bixbyite In₂O₃, vacant indium site paired with a molybdenum dopant on an indium site (Va_In–Mo_In), charge +1, spin 1/2, on the In site with 6 O at a mean 2.18 Å and the In site with 6 O at a mean 2.19 Å, about C1 symmetry, nucleus: In with 6 O at 2.13 to 2.22 Å, 4.16 Å from the atom with the most spin | HSE06 (remark: this charge is never the stable one) | CQ(¹¹⁵In) 166 MHz | EFG asymmetry (Vxx − Vyy)/Vzz 0.50 | integrated spin magnetization in the atom's Voronoi volume 0.000 electrons | integrated s spin density inside the atomic PAW sphere -0.001 electrons | d contribution to the site's PAW-sphere spin magnetisation 0.001 electrons
monoclinic Ga₂O₃, indium dopant on a gallium site paired with a beryllium dopant on a gallium site (In_Ga–Be_Ga), charge +1, spin 1, on the Ga site with 4 O at a mean 1.84 Å and the Ga site with 6 O at a mean 2.00 Å, about C1 symmetry, nucleus: In with 6 O at 2.06 to 2.26 Å, part of the defect, 2.26 Å from the atom with the most spin | DD-PBE0 on HSE06 geometries | CQ(¹¹⁵In) 229 MHz | integrated spin magnetization in the atom's Voronoi volume -0.004 electrons